First-principles data

With r2SCAN+rVV10, we obtain for a Si dangling bond (backed by three Si, a model of the Pb1 centre) near the interface of SiO2 on Si(001) (0.6 Å into the Si from interface 2, total charge 0, reaction: Si• + H2 → Si-H + H) (remark: one path at one site in one model; the same calculation in HSE06 missed its lab check) a forward barrier of 1.02 eV.
Calculations on a near-interface Si dangling bond with three N back-bonds at Si3N4 on both polar faces of Al0.25Ga0.75N (1.0 Å into the amorphous Si3N4 from interface 2, the N face, (000-1), of Al0.25Ga0.75N against Si3N4, total charge 0, reaction: among the atoms of Si• + HCl, a step that breaks N-Si and Si-H and forms N-H and Si-Cl) with RPBE (remark: one path at one site in one model; a more direct path may be much lower; not checked against measurements) yield a forward barrier of 1.18 eV.
Calculations on a Ge dangling bond (backed by three Ge) near the interface of SiO2 on Ge(001) (0.7 Å into the Ge from interface 1, total charge 0, reaction: Ge• + H2 → Ge-H + H) with r2SCAN+rVV10 (remark: one path at one site in one model; not checked against measurements) yield a forward barrier of 1.54 eV, a reverse barrier of 0.05 eV and a reaction energy (final less initial state) of 1.49 eV.
Calculations on oxygen vacancy (V_O) close to the interface between amorphous Al2O3 and amorphous InGa3Zn2O8 (5.2 Å into the amorphous Al2O3 from interface 1, total charge +2, reaction: H in the O vacancy + H on a nearby anion → the vacancy + H2) with r2SCAN meta-GGA (remark: one path at one site in one model; the H2 is bound to the site; the reactants have a lower arrangement; not checked against measurements) yield a forward barrier of 1.07 eV.
Calculations on a Si dangling bond (backed by two Si and one Ge, a centre of the Pb family) near the interface of SiO2 on pseudomorphic Si0.75Ge0.25(001) with the in-plane lattice constant of Si (0.9 Å into the Si0.75Ge0.25 from interface 1, total charge 0, reaction: Si• + H2O → Si-OH + H) with HISS (remark: one path at one site in one model; the released atom ends up bonded, not free; not checked against measurements) yield a forward barrier of 1.12 eV.
With r2SCAN meta-GGA, we obtain for oxygen vacancy (V_O) close to the interface between amorphous HfO2 and amorphous In3GaZn2O8 (6.0 Å into the amorphous HfO2 from interface 2, total charge +2, reaction: H in the O vacancy + H on a nearby anion → the vacancy + H2) (remark: one path at one site in one model; not checked against measurements) a forward barrier of 1.79 eV, a reverse barrier of 0.47 eV and a reaction energy (final less initial state) of 1.32 eV.
With r2SCAN meta-GGA, we obtain for normal Ga-O bond near the interface of a-Al2O3 on a-InGaZnO4 (1.1 Å into the amorphous InGaZnO4 from interface 2, total charge 0, reaction: Ga-O + H2 → Ga-H + H-O) (remark: one path at one site in one model; may include a change elsewhere in the stack; the bonds that change differ from those named; not checked against measurements) a forward barrier of 0.60 eV, a reverse barrier of 0.12 eV and a reaction energy (final less initial state) of 0.49 eV.
With r2SCAN+rVV10, we obtain for a regular Hf-O bond near the interface of monoclinic HfO2(001) on amorphous SiO2 (0.3 Å into the monoclinic HfO2 from interface 1, total charge 0, reaction: Hf-O + NH3 → Hf-NH2 + H-O) (remark: one path at one site in one model; not checked against measurements) a forward barrier of 2.24 eV, a reverse barrier of 0.74 eV and a reaction energy (final less initial state) of 1.49 eV.
With r2SCAN meta-GGA, we obtain for oxygen vacancy (V_O) close to the interface between amorphous SiO2 and amorphous InGaZnO4 (6.4 Å into the amorphous InGaZnO4 from interface 1, total charge +2, reaction: H in the O vacancy + H on a nearby anion → the vacancy + H2) (remark: one path at one site in one model; the reactants have a lower arrangement; not checked against measurements) a forward barrier of 0.91 eV and a reaction energy (final less initial state) of 0.52 eV.
Calculations on an As dangling bond (backed by one As, one Ga and one In) near the interface of Al2O3 on As-terminated In0.5Ga0.5As(001) (1.4 Å into the In0.5Ga0.5As from interface 2, the lower As-terminated (001) face of In0.5Ga0.5As against Al2O3, total charge 0, reaction: As• + NH3 → As-NH2 + H) with r2SCAN+rVV10 (remark: one path at one site in one model; the bonds that change differ from those named; the released atom ends up bonded, not free; not checked against measurements) yield a forward barrier of 0.93 eV.
With r2SCAN meta-GGA, we obtain for oxygen vacancy (V_O) close to the interface between amorphous Al2O3 and amorphous In3GaZn2O8 (0.6 Å into the amorphous In3GaZn2O8 from interface 2, total charge +1, reaction: H in the O vacancy → the vacancy + H on a nearby anion) (remark: one path at one site in one model; not checked against measurements) a forward barrier of 1.51 eV.
With HISS, we obtain for a Si dangling bond (backed by two C and one N) near the interface of nitrided SiO2 on 4H-SiC(11-20) (0.6 Å into the 4H-SiC from interface 2, total charge +1, reaction: Si-H + H on an anion → bare Si + H2) (remark: one path at one site in one model; the reactants have a lower arrangement; the same calculation in HSE06 missed its lab check) a forward barrier of 0.79 eV and a reaction energy (final less initial state) of 0.33 eV.
Calculations on N_2O≡Si dangling bond near the Si(001)/Si4O5N2 interface (1.9 Å into the amorphous Si4O5N2 from interface 1, total charge 0, reaction: Si• + HCl → Si-Cl + H) with RPBE (remark: one path at one site in one model; an end point may not be fully relaxed; not checked against measurements) yield a forward barrier of 0.91 eV, a reverse barrier of 0.25 eV and a reaction energy (final less initial state) of 0.66 eV.
Calculations on normal Hf-O bond near the interface of a-HfO2 on a-In2O3 (2.0 Å into the amorphous HfO2 from interface 1, total charge 0, reaction: Hf-O + H2 → Hf-H + H-O) with r2SCAN+rVV10 (remark: one path at one site in one model; may include a change elsewhere in the stack; not checked against measurements) yield a forward barrier of 0.82 eV, a reverse barrier of 0.51 eV and a reaction energy (final less initial state) of 0.30 eV.
Calculations on a regular Si-N bond near the interface of Si2N2O on Si(001) (2.2 Å into the amorphous Si2N2O from interface 1, total charge 0, reaction: Si-N + H2 → Si-H + H-N) with HSE06 hybrid DFT (remark: one path at one site in one model; not checked against measurements) yield a forward barrier of 0.89 eV, a reverse barrier of 1.77 eV and a reaction energy (final less initial state) of -0.88 eV.
Calculations on trivalent Si center back-bonded to two Si atoms and one O atom near the interface of Si(001)/SiO2/HfO2 (0.5 Å into the Si from interface 4, the lower (001) face of Si against SiO2, total charge 0, reaction: Si-H + HCl → Si-Cl + H2) with RPBE (remark: one path at one site in one model; not checked against measurements) yield a forward barrier of 0.85 eV, a reverse barrier of 1.19 eV and a reaction energy (final less initial state) of -0.33 eV.
Calculations on a Ge dangling bond backed by two Si and one Ge near the interface of SiO2 on relaxed Si0.5Ge0.5(001) (0.5 Å into the Si0.5Ge0.5 from interface 2, total charge 0, reaction: Ge• + H2 → Ge-H + H) with RPBE (remark: one path at one site in one model; the released atom ends up bonded, not free; the reactants have a lower arrangement; the same calculation in HSE06 missed its lab check) yield a forward barrier of 0.20 eV and a reaction energy (final less initial state) of -0.55 eV.
Calculations on an O-vacancy center near the dielectric/semiconductor interface of HfO2/SiO2/s-Si0.75Ge0.25(001) (strained to Si) (0.3 Å into the Si0.75Ge0.25 from interface 1, the upper (001) face of Si0.75Ge0.25 against SiO2, total charge 0, reaction: Si-Si + NH3 → Si-NH2 + H-Si) with HISS (remark: one path at one site in one model; not checked against measurements) yield a forward barrier of 4.03 eV, a reverse barrier of 1.55 eV and a reaction energy (final less initial state) of 2.48 eV.
With r2SCAN meta-GGA, we obtain for a near-interface N-Si2 dangling bond in the Si3N4/Si(001) system (4.1 Å into the amorphous Si3N4 from interface 2, total charge 0, reaction: N• + H2 → N-H + H) (remark: one path at one site in one model; the start was held apart, and is no minimum; the H2 is bound to the site; the released atom ends up bonded, not free; a doubtful saddle; no saddle lies above both ends; a carrier stays in the bands, so the reacting atoms have another charge; not checked against measurements) a forward barrier of 0.00 eV.
With HISS, we obtain for a Si dangling bond (backed by three N) near the interface of Si3N4 on the polar faces of GaN (1.0 Å into the amorphous Si3N4 from interface 2, the N face, (000-1), of GaN against Si3N4, total charge 0, reaction: Si• + HF → Si-F + H) (remark: one path at one site in one model; the released atom ends up bonded, not free; not checked against measurements) a forward barrier of 0.27 eV.
Calculations on an Ga3≡N• dangling bond near the Al2SiO5/GaN(0001) interface (1.1 Å into the GaN from interface 2, the N face, (000-1), of GaN against Al2SiO5, total charge 0, reaction: among the atoms of N• + H2, a step that breaks N-H and forms N-H) with HISS (remark: one path at one site in one model; a more direct path may be much lower; the dangling bond's spin starts on another atom; not checked against measurements) yield a forward barrier of 0.69 eV and a reverse barrier of 0.69 eV.
Calculations on an O vacancy in the interfacial region of orthorhombic Hf0.5Zr0.5O2(100) on amorphous SiO2 (5.0 Å into the amorphous SiO2 from interface 1, total charge 0, reaction: Si-Si + H2O → Si-OH + H-Si) with HISS (remark: one path at one site in one model; may include a change elsewhere in the stack; the start differs between HSE06 and r2SCAN; not checked against measurements) yield a forward barrier of 1.57 eV.
With HISS, we obtain for threefold-coordinated Si atom bonded to two Si and one O, close to the HfO2/Si(001) interface (0.4 Å into the Si from interface 1, the upper (001) face of Si against HfO2, total charge +1, reaction: Si-H + H on an anion → bare Si + H2) (remark: one path at one site in one model; a doubtful saddle; no saddle lies above both ends; more than one step, with one saddle converged; the same calculation in HSE06 missed its lab check) a forward barrier of 2.53 eV.
With r2SCAN meta-GGA, we obtain for a near-interface Si dangling bond backed by three C, Al2O3 on 4H-SiC(0001) (0.9 Å into the 4H-SiC from interface 1, the Si face, (0001), of 4H-SiC against Al2O3, total charge 0, reaction: Si• + H2 → Si-H + H) (remark: one path at one site in one model; a doubtful saddle; no saddle lies above both ends; the H2 is bound to the site; the same calculation in HSE06 missed its lab check) a forward barrier of 0.23 eV.